Simulation summary

Crystal & Symmetry & System & Method & Remark & Result & experiment \\
\hline
V4MgO10 & P-1 & neutral vacant O site (site 3 of 5), 30-site supercell & GGA-PBEsol & - & density of states N(E) averaged over approximately E_F ± 0.4 eV 0.342 states/eV per atom; spin polarisation near the Fermi level 81.53 %; M_tot per cell 6 Bohr magnetons; maximum site-projected spin moment 1.058 Bohr magnetons & - \\
Sr3ScCrO6 & R-3c & Ba substituting for Sr, 16.7% Ba & PBEsol+DMFT & not the ground state & largest screened d-shell local moment in the paramagnetic phase 2.884 Bohr magnetons; maximum equal-time d-shell moment 3.040 Bohr magnetons & - \\
V3KO8 & P21/m & Ba-for-K substitution, 1 of 4 replaced & vdW-DF-C09 & - & M_tot per cell 0.997 Bohr magnetons; maximum site-projected spin moment 0.472 Bohr magnetons & - \\
HfIrRhSn & I-4m2 & - & MACE-MPA-0 (machine-learned potential) & - & C44 76.38 GPa; polycrystalline Poisson's ratio ν (Hill average) 0.335 & - \\
Zn4Rh4NbHf15 & I4mm & - & HSE & - & density of states N(E) averaged over approximately E_F ± 0.4 eV 0.478 states/eV per atom & - \\
YPdAuAg & I-4m2 & (100) surface, 8.3 Å film & r2SCAN+SOC & - & density of states N(E) averaged over approximately E_F ± 0.2 eV 0.571 states/eV per atom & - \\
WLa2N4 & Fddd & (010) facet, 13.3 Å thick layer & HSE & - & mean NN distance 2.018 Å; extent of the slab's atomic coordinates along the surface normal 12.54 Å; minimum atomic pair distance r_min 1.850 Å & - \\
SnAlS2 & R-3m & - & HSE & doubtful: it includes the strain energy of another functional's geometry & ΔE_f -0.80 eV per atom & - \\
Nb3Se2 & - & neutral vacant Se site in a sheet, 45-site supercell & r²SCAN & - & vertical distance between the top and bottom atoms 5.649 Å; mean outward NN displacement Δr around the defect 0.024 Å; greatest distance moved by any host atom 0.098 Å & - \\
GaCuHf & P-62m & - & r²SCAN & - & ΔE_f -0.43 eV per atom & - \\
ScMnRh2 & Fm-3m & (110) surface, 4.4 Å film & SevenNet-l3i5 (machine-learned potential) & - & specific surface energy 1.56 J/m^2 & - \\
Cu2GeSTe2 & Cm & neutral Cu antisite on the Ge site, 30-site supercell & HSE & - & density of states N(E) averaged over approximately E_F ± 0.4 eV 0.322 states/eV per atom & - \\
Mn3VTe8 & - & Cr-for-Mn substitution in a sheet, 1 of 9 replaced & optB88-vdW & doubtful: it includes the strain energy of another functional's geometry & substitution energy -0.01 eV & - \\
PtTeCl2 & - & neutral vacant Pt site in a sheet, 32-site supercell & WC & doubtful & electron affinity (EA) 5.44 eV & - \\
SnGa5Ti4 & P4/m & (110) facet, 13.4 Å thick layer & r²SCAN & - & electron work function 3.64 eV & - \\
NiMoP & Pnma & (001) facet, 10.4 Å thick layer & HSEsol & - & calculated energy band gap 0.00 eV & bulk NiMoP (Fe2P type, P-62m): band gap 0 eV (a metal, no gap) \\